Simulation summary

With r²SCAN, we obtain for Au-197 Mossbauer data on monoclinic RbAu₂Pb₂ (space group C2/m) a quadrupole splitting (QS) at the Au site of 3.20 mm/s, a zz component of the Au electric-field-gradient tensor in its principal axis system of 29.9 ×10²¹ V/m² and an EFG asymmetry (Au) of 0.25. Calculations on Ir-193 Mossbauer data on tetragonal WFe₂Ir (space group I4̄m2) with r²SCAN yield a quadrupole splitting (QS) at the Ir site of -0.85 mm/s, a zz component of the Ir electric-field-gradient tensor in its principal axis system of -5.49 ×10²¹ V/m² and an EFG asymmetry (Ir) of 0.00. Calculations on Ir-193 Mossbauer data on hexagonal LuIr₃B₂ (space group P6/mmm) with r²SCAN yield a quadrupole splitting (QS) at the Ir site of 2.80 mm/s, a zz component of the Ir electric-field-gradient tensor in its principal axis system of 17.4 ×10²¹ V/m² and an EFG asymmetry (Ir) of 0.50. Calculations on Au-197 Mossbauer data on hexagonal TiAuIn (space group P6₃/mmc) with r²SCAN yield a quadrupole splitting (QS) at the Au site of 1.94 mm/s, a zz component of the Au electric-field-gradient tensor in its principal axis system of 18.2 ×10²¹ V/m² and an EFG asymmetry (Au) of 0.13. With r²SCAN, we obtain for Ir-193 Mossbauer data on orthorhombic Ca₂IrGe₃ (space group Fmmm) a quadrupole splitting (QS) at the Ir site of 4.09 mm/s, a zz component of the Ir electric-field-gradient tensor in its principal axis system of 26.5 ×10²¹ V/m² and an EFG asymmetry (Ir) of 0.00. With r²SCAN+rVV10, we obtain for Au-197 Mossbauer data on orthorhombic TlCeAuSe₃ (space group Cmcm) a quadrupole splitting (QS) at the Au site of -1.22 mm/s, a zz component of the Au electric-field-gradient tensor in its principal axis system of -11.4 ×10²¹ V/m² and an EFG asymmetry (Au) of 0.16. With r²SCAN, we obtain for Au-197 Mossbauer data on monoclinic La₂RhCuAu (space group P2₁/m) a quadrupole splitting (QS) at the Au site of -1.94 mm/s, a zz component of the Au electric-field-gradient tensor in its principal axis system of -17.0 ×10²¹ V/m² and an EFG asymmetry (Au) of 0.70. With r²SCAN, we obtain for Au-197 Mossbauer data on monoclinic La₃AuSn₃ (space group C2/m) a quadrupole splitting (QS) at the Au site of 1.06 mm/s, a zz component of the Au electric-field-gradient tensor in its principal axis system of 10.0 ×10²¹ V/m² and an EFG asymmetry (Au) of 0.08. Calculations on Ir-193 Mossbauer data on orthorhombic Y₂FeIr₂ (space group Immm) with r²SCAN yield a quadrupole splitting (QS) at the Ir site of -5.23 mm/s, a zz component of the Ir electric-field-gradient tensor in its principal axis system of -32.7 ×10²¹ V/m² and an EFG asymmetry (Ir) of 0.48. With r²SCAN, we obtain for the 193Ir Mössbauer spectrum of YIrAl (space group Pbcm) a quadrupole splitting (QS) at the Ir site of 3.15 mm/s, a zz component of the Ir electric-field-gradient tensor in its principal axis system of 19.5 ×10²¹ V/m² and an EFG asymmetry (Ir) of 0.54. Calculations on Au-197 Mossbauer data on monoclinic MnAu₂Zn₂ (space group C2/m) with r²SCAN yield a quadrupole splitting (QS) at the Au site of 0.81 mm/s, a zz component of the Au electric-field-gradient tensor in its principal axis system of 7.07 ×10²¹ V/m² and an EFG asymmetry (Au) of 0.74. With r²SCAN, we obtain for Ir-193 Mossbauer data on hexagonal Zr₃RuIr₂Ga₃ (space group P6̄2m) a quadrupole splitting (QS) at the Ir site of 5.68 mm/s, a zz component of the Ir electric-field-gradient tensor in its principal axis system of 36.8 ×10²¹ V/m² and an EFG asymmetry (Ir) of 0.00. Calculations on Ir-193 Mossbauer data on orthorhombic Sr₃Ir₂Ga₃ (space group Cmcm) with r²SCAN yield a quadrupole splitting (QS) at the Ir site of -1.54 mm/s, a zz component of the Ir electric-field-gradient tensor in its principal axis system of -9.78 ×10²¹ V/m² and an EFG asymmetry (Ir) of 0.38. With r²SCAN+rVV10, we obtain for the 197Au Mössbauer spectrum of C14H16AuS6 (space group P-1) a quadrupole splitting (QS) at the Au site of 1.61 mm/s, a zz component of the Au electric-field-gradient tensor in its principal axis system of 14.0 ×10²¹ V/m² and an EFG asymmetry (Au) of 0.74. Calculations on the 197Au Mössbauer spectrum of Sr4AuN2 (space group Cmcm) with r²SCAN+rVV10 yield a quadrupole splitting (QS) at the Au site of 1.65 mm/s, a zz component of the Au electric-field-gradient tensor in its principal axis system of 14.1 ×10²¹ V/m² and an EFG asymmetry (Au) of 0.80. With r²SCAN+rVV10, we obtain for Au-197 Mossbauer data on orthorhombic BaCeAuSe₃ (space group Cmcm) a quadrupole splitting (QS) at the Au site of -1.10 mm/s, a zz component of the Au electric-field-gradient tensor in its principal axis system of -9.60 ×10²¹ V/m² and an EFG asymmetry (Au) of 0.72. Calculations on Ir-193 Mossbauer data on tetragonal Ir₂MnGa (space group P4/mmm) with r²SCAN yield a quadrupole splitting (QS) at the Ir site of -0.22 mm/s, a zz component of the Ir electric-field-gradient tensor in its principal axis system of -1.35 ×10²¹ V/m² and an EFG asymmetry (Ir) of 0.48. Calculations on Au-197 Mossbauer data on monoclinic Pd₄AuBi (space group C2/m) with r²SCAN yield a quadrupole splitting (QS) at the Au site of 1.63 mm/s, a zz component of the Au electric-field-gradient tensor in its principal axis system of 15.4 ×10²¹ V/m² and an EFG asymmetry (Au) of 0.12. Calculations on Au-197 Mossbauer data on orthorhombic La₂CoAu (space group Amm2) with r²SCAN yield a quadrupole splitting (QS) at the Au site of 1.90 mm/s, a zz component of the Au electric-field-gradient tensor in its principal axis system of 15.6 ×10²¹ V/m² and an EFG asymmetry (Au) of 0.97. With r²SCAN, we obtain for the 193Ir Mössbauer spectrum of TaV5Ir2 (space group P-4m2) a quadrupole splitting (QS) at the Ir site of -0.53 mm/s, a zz component of the Ir electric-field-gradient tensor in its principal axis system of -3.41 ×10²¹ V/m² and an EFG asymmetry (Ir) of 0.10. Calculations on the 193Ir Mössbauer spectrum of Sc4Ir2Si (space group R-3m) with r²SCAN yield a quadrupole splitting (QS) at the Ir site of -1.01 mm/s, a zz component of the Ir electric-field-gradient tensor in its principal axis system of -6.53 ×10²¹ V/m² and an EFG asymmetry (Ir) of 0.00. Calculations on Au-197 Mossbauer data on monoclinic AuOsBr₆ (space group C2/m) with r²SCAN+rVV10 yield a quadrupole splitting (QS) at the Au site of 0.98 mm/s, a zz component of the Au electric-field-gradient tensor in its principal axis system of 8.06 ×10²¹ V/m² and an EFG asymmetry (Au) of 0.95. With r²SCAN, we obtain for Ir-193 Mossbauer data on tetragonal MnIrPtGa (space group I4̄m2) a quadrupole splitting (QS) at the Ir site of 2.31 mm/s, a zz component of the Ir electric-field-gradient tensor in its principal axis system of 15.0 ×10²¹ V/m² and an EFG asymmetry (Ir) of 0.00. Calculations on Au-197 Mossbauer data on hexagonal Ca₃AuGa₃Sn₂ (space group P6̄2m) with r²SCAN yield a quadrupole splitting (QS) at the Au site of -0.52 mm/s, a zz component of the Au electric-field-gradient tensor in its principal axis system of -4.87 ×10²¹ V/m² and an EFG asymmetry (Au) of 0.00.